Computed values

1. GeAs4Se8 (F-43m): HSE06 hybrid DFT hole Fermi surface complexity factor (HSE06) 4.6, HSE06 hole effective mass along the lightest direction 0.57 m₀, HSE06 hole effective mass along the heaviest direction 0.57 m₀, minimum vertical separation between the two highest valence bands near the VBM (HSE06) 0.05 eV, assured Nv*K* for holes (HSE06) 4.6, assured hole DOS mass mdh calculated with the HSE06 hybrid functional 1.57 m₀
2. TlBSe3 (No. 9): HSE06 hybrid DFT hole Fermi surface complexity factor (HSE06) 1.3, HSE06 hole effective mass along the lightest direction 0.70 m₀, HSE06 hole effective mass along the heaviest direction 2.79 m₀, minimum vertical separation between the two highest valence bands near the VBM (HSE06) 0.53 eV, assured Nv*K* for holes (HSE06) 1.3, assured hole DOS mass mdh calculated with the HSE06 hybrid functional 1.25 m₀
3. IrSb2 (No. 14): HSE06 hybrid DFT hole Fermi surface complexity factor (HSE06) 4.6, HSE06 hole effective mass along the lightest direction 0.18 m₀, HSE06 hole effective mass along the heaviest direction 0.90 m₀, minimum vertical separation between the two highest valence bands near the VBM (HSE06) 0.44 eV, assured Nv*K* for holes (HSE06) 3.1, assured hole DOS mass mdh calculated with the HSE06 hybrid functional 0.76 m₀
4. zinc titanium nitride (No. 33): HSE06 hybrid DFT hole Fermi surface complexity factor (HSE06) 5.8, HSE06 hole effective mass along the lightest direction 0.71 m₀, HSE06 hole effective mass along the heaviest direction 7.88 m₀, minimum vertical separation between the two highest valence bands near the VBM (HSE06) 0.00 eV, assured Nv*K* for holes (HSE06) 4.9, assured hole DOS mass mdh calculated with the HSE06 hybrid functional 4.40 m₀
5. boron carbide (No. 8): HSE06 hybrid DFT hole Fermi surface complexity factor (HSE06) 1.2, HSE06 hole effective mass along the lightest direction 0.36 m₀, HSE06 hole effective mass along the heaviest direction 1.27 m₀, minimum vertical separation between the two highest valence bands near the VBM (HSE06) 1.27 eV, assured Nv*K* for holes (HSE06) 1.2, assured hole DOS mass mdh calculated with the HSE06 hybrid functional 0.62 m₀
6. Cu2MgSiSe2S2 (No. 5): HSE06 hybrid DFT hole Fermi surface complexity factor (HSE06) 1.1, HSE06 hole effective mass along the lightest direction 1.02 m₀, HSE06 hole effective mass along the heaviest direction 1.17 m₀, minimum vertical separation between the two highest valence bands near the VBM (HSE06) 0.04 eV, assured Nv*K* for holes (HSE06) 1.1, assured hole DOS mass mdh calculated with the HSE06 hybrid functional 1.15 m₀
7. wurtzite-derived magnesium germanium nitride: HSE06 hybrid DFT hole Fermi surface complexity factor (HSE06) 1.8, HSE06 hole effective mass along the lightest direction 0.46 m₀, HSE06 hole effective mass along the heaviest direction 3.08 m₀, minimum vertical separation between the two highest valence bands near the VBM (HSE06) 0.05 eV, assured Nv*K* for holes (HSE06) 1.8, assured hole DOS mass mdh calculated with the HSE06 hybrid functional 1.52 m₀
8. Ca2PI (R-3m): HSE06 hybrid DFT hole Fermi surface complexity factor (HSE06) 0.7, HSE06 hole effective mass along the lightest direction 1.54 m₀, HSE06 hole effective mass along the heaviest direction 2.49 m₀, minimum vertical separation between the two highest valence bands near the VBM (HSE06) 0.05 eV, assured Nv*K* for holes (HSE06) 0.7, assured hole DOS mass mdh calculated with the HSE06 hybrid functional 1.38 m₀